First-principles data

We ran ωB97M-V/SMD//B3LYP-D4 on the acidic hydrolysis of the Si-Si bond of SiH(SiH3)F-SiH3 (Si cluster model) by H3O⁺(aq) (explicit solvation by 3 further H2O, 1 mol dm⁻³ etchant, by an associative mechanism) (remark: this method missed its lab check; probably too high, as the hydronium must stay beside the bond) and found that its ΔE‡_elec(gas) contribution to ΔG‡ (25 °C) is 213.7 kJ mol⁻¹, its solvation contribution to the Gibbs free energy of activation (implicit solvent, 25 °C) is -126.3 kJ mol⁻¹, its vibrational zero-point term in the activation Gibbs energy at T = 25 °C is 9.8 kJ mol⁻¹, its thermal correction to ΔH‡ at 25 °C (ZPE not included) is -6.8 kJ mol⁻¹ and its entropy correction (-TΔS) to the Gibbs activation energy at 25 °C is 67.3 kJ mol⁻¹. We ran ωB97M-V/SMD//B3LYP-D4 on aqueous W-O scission with HCl as the etching species (WO2(OH)-OWO2OH cluster for WO3) (3 extra explicit H2O, [preassociated etchant] = 1 M, via initial coordination of the entering group to the metal) (remark: this method missed its lab check; the metal has fewer neighbors than in many solids, so may react far more easily than its film; the metal may hold too few waters; ωB97M-V's barriers on metals are below measured ones; forms with a further bridge, which can be much lower, were left out) and found that its ΔE‡_elec(gas) contribution to ΔG‡ (25 °C) is -27.3 kJ mol⁻¹, its solvation contribution to the Gibbs free energy of activation (implicit solvent, 25 °C) is 78.0 kJ mol⁻¹, its vibrational zero-point term in the activation Gibbs energy at T = 25 °C is -6.4 kJ mol⁻¹, its thermal correction to ΔH‡ at 25 °C (ZPE not included) is -2.0 kJ mol⁻¹ and its entropy correction (-TΔS) to the Gibbs activation energy at 25 °C is 4.4 kJ mol⁻¹. When aqueous-phase Si–O bond breaking in the Si(OH)3-OB(OH)2 borosilicate-glass cluster model by anionic HF2⁻ with NH4⁺ (associative route in 1 M pre-associated etchant with 3 extra explicit solvent waters) is calculated with ωB97M-V/SMD//B3LYP-D4 (remark: this method missed its lab check), the ΔE‡_elec(gas) contribution to ΔG‡ (25 °C) is -69.3 kJ mol⁻¹, the solvation contribution to the Gibbs free energy of activation (implicit solvent, 25 °C) is 34.2 kJ mol⁻¹, the vibrational zero-point term in the activation Gibbs energy at T = 25 °C is 12.3 kJ mol⁻¹, the thermal correction to ΔH‡ at 25 °C (ZPE not included) is -5.8 kJ mol⁻¹ and the entropy correction (-TΔS) to the Gibbs activation energy at 25 °C is 66.4 kJ mol⁻¹. When water-induced Zn–S bond scission in aqueous Zn(OH)(H2O)2-SH (a molecular model of ZnS) (extra explicit H2O: 3, medium: pure water, reaction: hydrolysis) is calculated with ωB97M-V/SMD//B3LYP-D4 (remark: this method missed its lab check; the metal has fewer neighbors than in many solids, so may react far more easily than its film; the metal may hold too few waters; ωB97M-V's barriers on metals are below measured ones), the ΔE‡_elec(gas) contribution to ΔG‡ (25 °C) is 72.4 kJ mol⁻¹, the solvation contribution to the Gibbs free energy of activation (implicit solvent, 25 °C) is -7.8 kJ mol⁻¹, the vibrational zero-point term in the activation Gibbs energy at T = 25 °C is -3.6 kJ mol⁻¹, the thermal correction to ΔH‡ at 25 °C (ZPE not included) is -1.6 kJ mol⁻¹ and the entropy correction (-TΔS) to the Gibbs activation energy at 25 °C is 3.2 kJ mol⁻¹. We ran ωB97M-V/SMD//B3LYP-D4 on the reaction SiF3-OSiH3 + CH3COOH (aq, Si-O cleavage, SiO2 cluster model) (explicit solvation by 3 further H2O, 1 mol dm⁻³ etchant, by an associative mechanism) (remark: this method missed its lab check) and found that its ΔE‡_elec(gas) contribution to ΔG‡ (25 °C) is 37.6 kJ mol⁻¹, its solvation contribution to the Gibbs free energy of activation (implicit solvent, 25 °C) is -49.3 kJ mol⁻¹, its vibrational zero-point term in the activation Gibbs energy at T = 25 °C is 5.2 kJ mol⁻¹, its thermal correction to ΔH‡ at 25 °C (ZPE not included) is -1.5 kJ mol⁻¹ and its entropy correction (-TΔS) to the Gibbs activation energy at 25 °C is 58.0 kJ mol⁻¹. We ran ωB97M-V/SMD//B3LYP-D4 on aqueous Si-Si bond cleavage of Si(OH)2-Si by F⁻ plus NH4⁺, ten-atom silicon cage capped with H, edge site, as on the (100) face (cluster model) (associative route in 1 M pre-associated etchant with 3 extra explicit solvent waters) (remark: this method missed its lab check) and found that its ΔE‡_elec(gas) contribution to ΔG‡ (25 °C) is -45.0 kJ mol⁻¹, its solvation contribution to the Gibbs free energy of activation (implicit solvent, 25 °C) is 8.7 kJ mol⁻¹, its vibrational zero-point term in the activation Gibbs energy at T = 25 °C is 11.0 kJ mol⁻¹, its thermal correction to ΔH‡ at 25 °C (ZPE not included) is -0.6 kJ mol⁻¹ and its entropy correction (-TΔS) to the Gibbs activation energy at 25 °C is 59.1 kJ mol⁻¹. When Ge-Ge bond oxidation by HO2⁻ in water (Ge cluster model GeH2(GeH3)-GeH3) (microsolvated by 6 additional waters, 1 mol/L etchant, concerted oxidation) is calculated with ωB97M-V/SMD//B3LYP-D4 (remark: this method missed its lab check; probably too high, as this functional overestimates saddles with a long O-O bond; ωB97M-V's barriers for Ge and SiGe are far above those from measured etch rates), the ΔE‡_elec(gas) contribution to ΔG‡ (25 °C) is 13.3 kJ mol⁻¹, the solvation contribution to the Gibbs free energy of activation (implicit solvent, 25 °C) is 56.6 kJ mol⁻¹, the vibrational zero-point term in the activation Gibbs energy at T = 25 °C is 3.2 kJ mol⁻¹, the thermal correction to ΔH‡ at 25 °C (ZPE not included) is 3.9 kJ mol⁻¹ and the entropy correction (-TΔS) to the Gibbs activation energy at 25 °C is 46.7 kJ mol⁻¹. We ran ωB97M-V/SMD//B3LYP-D4 on aqueous In-P scission with H2SO4 as the etching species (In(OH)2(H2O)-PH2 cluster for InP) (3 extra explicit H2O, [preassociated etchant] = 1 M, via initial coordination of the entering group to the metal) (remark: this method missed its lab check; the metal has fewer neighbors than in many solids, so may react far more easily than its film; the metal may hold too few waters; ωB97M-V's barriers on metals are below measured ones) and found that its ΔE‡_elec(gas) contribution to ΔG‡ (25 °C) is 209.0 kJ mol⁻¹, its solvation contribution to the Gibbs free energy of activation (implicit solvent, 25 °C) is -106.1 kJ mol⁻¹, its vibrational zero-point term in the activation Gibbs energy at T = 25 °C is -16.1 kJ mol⁻¹, its thermal correction to ΔH‡ at 25 °C (ZPE not included) is -1.7 kJ mol⁻¹ and its entropy correction (-TΔS) to the Gibbs activation energy at 25 °C is 2.6 kJ mol⁻¹. When the aqueous cleavage of the Si-N bond of Si(OH)3-NHSi(OH)3 (a cluster model of silicon nitride) by water (helped by NH3) (3 further explicit waters, etchant at 1 mol/L, associative path) is calculated with ωB97M-V/SMD//B3LYP-D4 (remark: this method missed its lab check; ωB97M-V's Si-N barriers are far below those from measured etch rates), the ΔE‡_elec(gas) contribution to ΔG‡ (25 °C) is -31.3 kJ mol⁻¹, the solvation contribution to the Gibbs free energy of activation (implicit solvent, 25 °C) is 14.3 kJ mol⁻¹, the vibrational zero-point term in the activation Gibbs energy at T = 25 °C is 12.9 kJ mol⁻¹, the thermal correction to ΔH‡ at 25 °C (ZPE not included) is -6.6 kJ mol⁻¹ and the entropy correction (-TΔS) to the Gibbs activation energy at 25 °C is 70.7 kJ mol⁻¹. We ran ωB97M-V/SMD//B3LYP-D4 on aqueous Ti-O scission with H3PO4 as the etching species (Ti(OH)3-OTi(OH)3 cluster for TiO2) (1 further explicit water, [etchant] = 1 M, path with the metal binding the incoming group first) (remark: this method missed its lab check; rough, as its top isn't a saddle; B3LYP-D4 and ωB97M-V disagree, so the saddle may be misplaced; the metal has fewer neighbors than in many solids, so may react far more easily than its film; the metal may hold too few waters; ωB97M-V's barriers on metals are below measured ones; forms with a further bridge, which can be much lower, were left out) and found that its ΔE‡_elec(gas) contribution to ΔG‡ (25 °C) is 84.7 kJ mol⁻¹, its solvation contribution to the Gibbs free energy of activation (implicit solvent, 25 °C) is -18.2 kJ mol⁻¹, its vibrational zero-point term in the activation Gibbs energy at T = 25 °C is -12.1 kJ mol⁻¹, its thermal correction to ΔH‡ at 25 °C (ZPE not included) is 2.2 kJ mol⁻¹ and its entropy correction (-TΔS) to the Gibbs activation energy at 25 °C is -8.1 kJ mol⁻¹. We ran ωB97M-V/SMD//B3LYP-D4 on aqueous-phase rupture of the W–N linkage in WO2(OH)-NHWO2OH, a molecular model of surface-oxidised tungsten nitride, by HF together with H3O⁺ (3 extra explicit H2O, [preassociated etchant] = 1 M, via initial coordination of the entering group to the metal) (remark: this method missed its lab check; the metal has fewer neighbors than in many solids, so may react far more easily than its film; the metal may hold too few waters; ωB97M-V's barriers on metals are below measured ones; forms with a further bridge, which can be much lower, were left out) and found that its ΔE‡_elec(gas) contribution to ΔG‡ (25 °C) is 35.4 kJ mol⁻¹, its solvation contribution to the Gibbs free energy of activation (implicit solvent, 25 °C) is -1.9 kJ mol⁻¹, its vibrational zero-point term in the activation Gibbs energy at T = 25 °C is -5.8 kJ mol⁻¹, its thermal correction to ΔH‡ at 25 °C (ZPE not included) is -2.8 kJ mol⁻¹ and its entropy correction (-TΔS) to the Gibbs activation energy at 25 °C is 5.9 kJ mol⁻¹. We ran ωB97M-V/SMD//B3LYP-D4 on the aqueous oxidation of the Si-Si bond of Si(BH3⁻)(SiH3)(OH)-SiH3 (a cluster model of silicon with boron) by peracetic acid (3 further explicit waters, etchant at 1 mol/L, one-step oxidation) (remark: this method missed its lab check) and found that its ΔE‡_elec(gas) contribution to ΔG‡ (25 °C) is 15.3 kJ mol⁻¹, its solvation contribution to the Gibbs free energy of activation (implicit solvent, 25 °C) is 24.6 kJ mol⁻¹ and its vibrational zero-point term in the activation Gibbs energy at T = 25 °C is 2.0 kJ mol⁻¹. We ran ωB97M-V/SMD//B3LYP-D4 on the reaction of Si(CH3)(NH2)2–NHSiH3 (model compound for SiCN) with H3PO4 and the H3O⁺ ion that cleaves the Si–N linkage in water (associative route in 1 M pre-associated etchant with 3 extra explicit solvent waters) (remark: this method missed its lab check; probably overstates the barrier, as another protonated group would leave first; ωB97M-V's Si-N barriers are far below those from measured etch rates) and found that its ΔE‡_elec(gas) contribution to ΔG‡ (25 °C) is 160.0 kJ mol⁻¹, its solvation contribution to the Gibbs free energy of activation (implicit solvent, 25 °C) is -109.0 kJ mol⁻¹, its vibrational zero-point term in the activation Gibbs energy at T = 25 °C is -4.9 kJ mol⁻¹, its thermal correction to ΔH‡ at 25 °C (ZPE not included) is -0.2 kJ mol⁻¹ and its entropy correction (-TΔS) to the Gibbs activation energy at 25 °C is -0.7 kJ mol⁻¹. When bond-breaking attack by aqueous HF2⁻, with NH4⁺ present, on the Si–O bond of the low-k SiOCH model cluster Si(CH3)2(OH)–OSiH3 (associative route in 1 M pre-associated etchant with 3 extra explicit solvent waters) is calculated with ωB97M-V/SMD//B3LYP-D4 (remark: this method missed its lab check), the ΔE‡_elec(gas) contribution to ΔG‡ (25 °C) is -16.0 kJ mol⁻¹, the solvation contribution to the Gibbs free energy of activation (implicit solvent, 25 °C) is 25.3 kJ mol⁻¹, the vibrational zero-point term in the activation Gibbs energy at T = 25 °C is 8.6 kJ mol⁻¹, the thermal correction to ΔH‡ at 25 °C (ZPE not included) is -1.6 kJ mol⁻¹ and the entropy correction (-TΔS) to the Gibbs activation energy at 25 °C is 56.7 kJ mol⁻¹. When the aqueous oxidation of the Ga-Sb bond of Ga(OH)2(H2O)-SbH2 (a cluster model of GaSb) by Br2 (3 further explicit waters, etchant at 1 mol/L, multistep oxidation) is calculated with ωB97M-V/SMD//B3LYP-D4 (remark: this method missed its lab check; a lower path may exist; a deeper minimum may come first, from which it would be higher; rough, as its top isn't a saddle; the metal has fewer neighbors than in many solids, so may react far more easily than its film; the metal may hold too few waters; ωB97M-V's barriers on metals are below measured ones), the ΔE‡_elec(gas) contribution to ΔG‡ (25 °C) is -152.6 kJ mol⁻¹, the solvation contribution to the Gibbs free energy of activation (implicit solvent, 25 °C) is 99.0 kJ mol⁻¹, the vibrational zero-point term in the activation Gibbs energy at T = 25 °C is 9.4 kJ mol⁻¹, the thermal correction to ΔH‡ at 25 °C (ZPE not included) is -4.0 kJ mol⁻¹ and the entropy correction (-TΔS) to the Gibbs activation energy at 25 °C is 64.2 kJ mol⁻¹. When the aqueous In(OH)2(H2O)-AsH2 + OH⁻ reaction (In–As cleavage, InAs cluster model) (1 explicit waters beyond the reactants, c(etchant) = 1 mol/L, hydrolysis) is calculated with ωB97M-V/SMD//B3LYP-D4 (remark: this method missed its lab check; the metal has fewer neighbors than in many solids, so may react far more easily than its film; the metal may hold too few waters; with so few waters the barrier may be far off; ωB97M-V's barriers on metals are below measured ones), the ΔE‡_elec(gas) contribution to ΔG‡ (25 °C) is 144.8 kJ mol⁻¹, the solvation contribution to the Gibbs free energy of activation (implicit solvent, 25 °C) is -10.2 kJ mol⁻¹, the vibrational zero-point term in the activation Gibbs energy at T = 25 °C is -22.1 kJ mol⁻¹, the thermal correction to ΔH‡ at 25 °C (ZPE not included) is 3.3 kJ mol⁻¹ and the entropy correction (-TΔS) to the Gibbs activation energy at 25 °C is -8.4 kJ mol⁻¹.